crystal, space group, case, functional, remark, result
lautite (CuAsS), -, -, r2SCAN+rVV10, -, elastic shear modulus 35 GPa; modulus of elasticity 91 GPa
triclinic Sr₄Mg₄HgCo₃(PO₄)₈, "P1, no. 1", -, r2SCANh, -, theoretical E_gap with SO coupling 3.45 eV; density 4.24 g/cm³; energy above the lowest-energy combination of other phases 30 meV/atom
tetragonal Al₂GeTe, "I4̄2d, no. 122", (110) surface plane, the study of adsorption in HSE06 (starting from r2SCAN+rVV10's structures), -, HSE06 ΔE_ads(H) -0.04 eV
hexagonal SrCuP, "P6₃/mmc, no. 194", -, r2SCANh, -, theoretical electronic band gap 0.5 eV
hexagonal SmZn₃P₃, "P6₃/mmc, no. 194", -, r²SCAN, 4f levels left out, theoretical electronic band gap 0.3 eV
tetragonal Ag₂CdGeTe₄, "I4̄, no. 82", -, HSE06+D3, -, ΔHf -0.2 eV per atom
orthorhombic KP₃O₈, "Pnma, no. 62", (100) surface plane, r²SCAN, -, surface energy per unit area 0.2 J m⁻²
rhombohedral Rb₆PdSn₂, "R3̄m, no. 166", -, r²SCAN, -, ΔHf -0.1 eV per atom